According to HSEsol, orthorhombic ZnSnN2 (Pna21) has a calculated band gap of 1.35 eV.
At the r2SCAN level, In2CuTiS4 (Amm2) shows a calculated band gap of 0.00 eV.
According to HSE06, In3Al5As3Sb5 (R3m) has a calculated band gap of 0.36 eV.
At the r²SCANh level, ZnPbO3 (R32) (R32 configuration, 57% heteroatomic pairs) shows a calculated band gap of 1.09 eV.
At the vdW-DF-cx level, Sn2PbTe3 (C2/c) shows a calculated band gap of 0.16 eV.
At the LDA (VWN) level, A15 V3Si (uniaxial strain ∥ [111]: +1.5%) shows a calculated band gap of 0.00 eV. Experiment gives unstrained V3Si (Pm-3n) a band gap of 0 eV (a metal, no gap).
At the SG4 level, MgTaBi (P4/nmm) (with the lattice vectors of MgHfBi) shows a calculated band gap of 0.00 eV.
At the HSE06 level, Ru2Ni3Al3Si2 (Amm2) (under biaxial strain of +3% in the (001) plane) shows a calculated band gap of 0.00 eV.
According to LAK, Sr4Mg4Ga3Sn (Pm) has a calculated band gap of 0.00 eV.
According to GAM, Cs4Tl4Te4SeS (P-1) (-2.25% biaxial strain in (001), no Poisson relaxation) has a calculated band gap of 0.00 eV.
According to HISS, V5W2 (R-3m) has a calculated band gap of 0.00 eV.
At the SOGGA11 level, LaCrCl2F4 (I4/mmm) (under biaxial strain of +2% in the (001) plane) shows a calculated band gap of 1.30 eV.
According to HSE06, MoIrNi (P21/m) (-1.5% biaxial strain in (001), no Poisson relaxation) has a calculated band gap of 0.00 eV.
At the HISS level, Zn4S2SeTe (Pm) (under biaxial strain of -0.8% in the (001) plane) shows a calculated band gap of 2.02 eV.
According to PBEsol+DMFT, V4W (R-3m) has a calculated band gap of 0.00 eV.
At the HSE06 level, Li6Ba4TaNbN8 (C2) shows a calculated band gap of 3.51 eV.